## Cu4Zr3Sc [P4/mmm], (110) surface plane, d_slab = 4.5 Å
DFT-HSE06 results
remark: doubtful: it includes the strain energy of another functional's geometry
surface energy: 1.59 J/m²

## CuPtBa [P-6m2], Pt_{Cu}[0], 24-atom supercell
DFT-HSE06 results
density of states within about 0.4 eV of the Fermi level: 0.295 states/eV per atom